* DyAl, (110)-oriented film, ≈10 Å thick, Dy → Lu substitution at the outermost Dy sites: PBEsol+SOC vacuum work function 3.81 eV
* Co4NiCu in R3: HSE (remark: doubtful: the cell isn't fully relaxed) DOS within ~0.4 eV of EF 0.294 states/eV per atom, spin polarization near the Fermi level -16.54 %, largest local magnetic moment (spin contribution) 2.179 Bohr magnetons
* Lu2ZnO4 in C2/m, Ag on the Zn site, substituted fraction x = 1/4: HSE calculated maximum bandgap in the neighbourhood of the Fermi energy 2.504 eV, calculated energy gap between occupied and unoccupied states 1.586 eV, net spin magnetic moment per cell 1 Bohr magnetons, largest local magnetic moment (spin contribution) 0.376 Bohr magnetons
* Mg3Hf2TiN6, (100)-oriented film, around 13 Å in thickness, indices relative to the ordered structure's axes, outermost Mg exchanged for Mn: GGA-PBEsol mean NN distance 2.120 Å, geometric thickness (center to center of the outermost atoms) 10.94 Å, substituent–host NN distance in the slab 2.069 Å
* AsSeCl in P21/m: MGGAC effective mass of electrons 0.52 m0
* ordered Y2Sn0.5Si0.5S in I-4m2: PET-OMAD-S (machine-learned potential) ΔHf -1.44 eV per atom
* ordered Ge0.125Si0.875 in R3m, neutral Si-site vacancy (site 7 of 14), Ge-rich environment, 48 atoms per supercell: LDA (remark: doubtful: it includes the strain energy of another functional's geometry) defect formation energy 3.08 eV
* TiTcCoSn in F-43m, (110) facet, thickness t = 8.7 Å: AM05 (remark: doubtful: it includes the strain energy of another functional's geometry) surface energy γ 2.22 J/m^2
* YbAl2Ge2 in P-3m1, neutral Yb-site vacancy, periodic cell with 30 atoms: HSE (remark: doubtful) DOS within ~0.4 eV of EF 0.224 states/eV per atom
* BaCa2LaAg4 in R-3m, Sr on the Ba site, substituted fraction x = 1/4: r²SCAN substitution energy -0.11 eV
* Hf4CN3 in C2/m, neutral Hf vacancy (site 4 of 4), 48-atom cell, from the pure elements: r2SCAN+SOC (remark: doubtful: it includes the strain energy of another functional's geometry) defect formation energy 4.99 eV
* Y2FeAl6 in Fm-3m: PBEsol+DMFT maximum PM-phase persistent d-shell moment 0.673 Bohr magnetons, largest unscreened (instantaneous) d-shell local moment 1.707 Bohr magnetons
* Ti5TaSb2 in P-4m2: r²SCAN DOS within ~0.4 eV of EF 1.298 states/eV per atom
* UPdSb2 in P4/nmm, neutral Pd self-interstitial, periodic cell with 32 atoms: GGA-PBEsol largest host-atom relaxation distance 0.567 Å
* HfZrPtTe6 in P3m1, neutral Te-site vacancy (site 3 of 6), periodic cell with 36 atoms: optB86b-vdW (remark: doubtful: the average over energy may be far from the value at the Fermi level itself, and can even change the other way) DOS within ~0.4 eV of EF 0.396 states/eV per atom
* ordered Hf0.25Zr0.75S2 in R-3m, two-dimensional crystal, 1 layer thick: HSE06+D3 mean NN distance 2.545 Å, geometric thickness (center to center of the outermost atoms) 2.883 Å, a-axis lattice constant 7.310 Å
* Cd3Zn2Se2Te3 in R3m, (11-20) surface, 8.7 Å film: HSE electron affinity χ 3.69 eV
* ZrTi2V2N5 in I4/mmm, (110) facet, thickness t = 8.5 Å: optB88-vdW calculated band-gap energy 0.00 eV
* LaIrNi2 in R3m, Mn substituting for Ir, 1 in 8: r²SCAN substitution energy 0.91 eV
* ordered Sn0.375Ge0.25Si0.375 in P3m1, neutral Ge-site vacancy (next to 4 Si), vs. pure elements, 32 atoms/cell: r²SCAN (remark: doubtful: the cell's symmetry or starting geometry may have kept it from a lower structure) defect formation energy 1.72 eV
* SnSbTe3 in P-1, neutral Sb-on-Sn antisite, 30-atom cell: LDA DOS within ~0.4 eV of EF 0.416 states/eV per atom
* BaPbHf2O6 in Imm2: SevenNet-l3i5 (machine-learned potential) V/N 14.7 Å³ per atom
* Hf3Ta2S5Se5 in P3m1, As substituting for S (site 1 of 5), 1 in 15: HSE06+D3(BJ) DOS within ~0.4 eV of EF 0.239 states/eV per atom
* LiCl2 in P-1, Na on the Li site, substituted fraction x = 1/8: GGA-PBEsol substitution energy 0.20 eV
* BaH5O3Br in P4/nmm, N on the O site (1-fold site), substituted fraction x = 1/12: rVV10 (remark: doubtful: this method may have relaxed the cell to another structure than the given one) substitution energy 5.13 eV
* La4Co3PdGe4N4 in I-42m: PET-OMat-S (machine-learned potential) Voigt–Reuss–Hill shear modulus 61.92 GPa, VRH Young's modulus 159.3 GPa, max. Γ phonon freq. (computed cell) 568.0 cm^-1, mixing energy relative to LaPdGeN and LaCoGeN in the P4/nmm structure 3.729 meV atom⁻¹, Poisson's ratio νH in the Hill approximation 0.286, speed of sound (longitudinal, polycrystalline) 5.263 km s⁻¹
* ThTlTe2Br in P21/m: MACE-MPA-0 (machine-learned potential) ΔHf -1.17 eV per atom
* ZrTeSe4 in P2/m, Hf on the Zr site, substituted fraction x = 1/4: LDA calculated maximum bandgap in the neighbourhood of the Fermi energy 0.699 eV, calculated energy gap between occupied and unoccupied states 0.699 eV
* AlCu in P21/m, (010) surface, 11.9 Å film: GGA-PBEsol DOS within ~0.2 eV of EF 0.327 states/eV per atom
* CaAu3Sn3 in P21/m, (010) facet, thickness t = 7.0 Å: LDA vacuum work function 4.29 eV
* Ga7P4Sb3 in Cm, neutral Sb vacancy (site 2 of 3), 42-atom cell: r2SCAN0 (remark: doubtful) net spin magnetic moment per cell 0.500 Bohr magnetons, largest local magnetic moment (spin contribution) 0.072 Bohr magnetons
* lithium indium diselenide (LiInSe2) in R-3m: r2SCAN+rVV10 ΔHf -0.99 eV per atom